Computed values

hydroxylated (1̄11) surface of monoclinic ZrO₂ with 4.5 bridging OH groups per nm², surface Zr atom (bonded to 7 O, and to N of the adsorbate; 1.1 Å below the adsorbate-free surface's top heavy atom) beside the adsorbed product of the step O-H* + O-Hf(C5H5)(NMe2)2* → (O)2Hf(C5H5)(NMe2)* + HNMe2 (earlier: HfCp(NMe2)3 binds at O-H and loses NMe2 as HNMe2), 0.75 nm⁻² coverage by HSE06 ΔSCF on r2SCAN+rVV10 geometries (remark: its lab check passed, but had no case like this; the product may have lower forms; less sure for a transition metal in a compound) → Zr 3d5/2 relative binding energy (substrate line set to zero) 0.26 eV